Simulation summary

When SrB2HfO6 (R-3c) is calculated with DFT (PBEsol) (remark: without LO-TO splitting), the maximum zone-center phonon frequency (no LO-TO splitting) is 1241 cm^-1.
We ran DFT (r2SCAN) on the magnesium mercury zinc telluride MgHg2ZnTe4 (Pmm2) (cell parameters taken from CdHg2ZnTe4) (remark: without LO-TO splitting) and found that its maximum zone-center phonon frequency (no LO-TO splitting) is 245 cm^-1.
We ran DFT (PBEsol) on the scandium germanide Sc2Ge (P4/nmm) (remark: without LO-TO splitting) and found that its maximum zone-center phonon frequency (no LO-TO splitting) is 275 cm^-1.
We ran DFT (r2SCAN) on intermetallic IrRhZnGa (F-43m) (-1.5% isotropic strain within the (110) plane) (remark: without LO-TO splitting) and found that its maximum zone-center phonon frequency (no LO-TO splitting) is 240 cm^-1.